When CsAgTeS3 (001) (P21/c, #14) (film 4.1 angstroms in thickness) is calculated with GGA-PBEsol, the specific surface energy is 0.26 J/m².

We ran GGA-PBEsol on the (10-10) surface of AsTe2 (P-3m1) (14.3 Å film) and found that its specific surface energy is 0.30 J/m².

We ran HSE on the (100) surface of B19 TiPd (Pmma) (9.1 Å film) (remark: doubtful: it includes the strain energy of another functional's geometry) and found that its specific surface energy is 1.85 J/m².

When Ag2Cu3 (100) (P4/nmm, #129) (film 11.5 angstroms in thickness) is calculated with HSE (remark: doubtful: it includes the strain energy of another functional's geometry), the specific surface energy is 1.13 J/m².

When CaNiAgGe (101) (P4/nmm, #129) (film 11.0 angstroms in thickness) is calculated with MS1 (remark: doubtful: it includes the strain energy of another functional's geometry), the specific surface energy is 0.57 J/m².

We ran GGA-PBEsol on YbNi2P2 (100) (I4/mmm, #139) (film 7.7 angstroms in thickness) and found that its specific surface energy is 1.68 J/m².

When the (001) surface of TiNbCN (C2/m) (15.5 Å film) is calculated with r2SCAN+rVV10, the specific surface energy is 2.20 J/m².

We ran LDA on Ti3Sb (111) (Pm-3m, #221) (film 7.1 angstroms in thickness) (remark: doubtful: it includes the strain energy of another functional's geometry) and found that its specific surface energy is 1.57 J/m².

We ran r²SCAN on the (001) surface of BaAg4As2 (P42/mnm) (4.3 Å film) and found that its specific surface energy is 0.57 J/m².

We ran HISS on Zr2S (11-20) (P-3m1, #164) (film 7.0 angstroms in thickness) (remark: doubtful: it includes the strain energy of another functional's geometry) and found that its specific surface energy is 1.88 J/m².

We ran HSE on Co5NiAl6 (100) (P2/m, #10) (film 12.0 angstroms in thickness) (remark: doubtful: it includes the strain energy of another functional's geometry) and found that its specific surface energy is 2.27 J/m².

We ran HSE on the (100) surface of V5Al3 (I4/mmm) (7.3 Å film) (remark: doubtful: it includes the strain energy of another functional's geometry) and found that its specific surface energy is 2.19 J/m².